Task: estimate the PBE0-D3(BJ)//ωB97X-D3(BJ) result for the gas-phase dissociative ionization e⁻ + ZrF4(thf) → ZrF4 + THF⁺ + 2 e⁻ (thf: tetrahydrofuran) (remark: not checked against measurements).
Answer: thermochemical threshold energy at 0 K 9.97 eV

Task: estimate the ωB97X-D3(BJ) result for the vapor-phase conversion of Rh(CH₂CHCH₂)(CO)₂ into RhH(CH₂CHCH₂)(SiHCl₂)(CO)₂ via SiH₂Cl₂ oxidative addition.
Answer: activation entropy at 298 K and 1 bar (from separated reactants, singlet path) -186.9 J/(mol K) and zero-point contribution to the activation enthalpy (from separated reactants, singlet path) 3.7 kJ/mol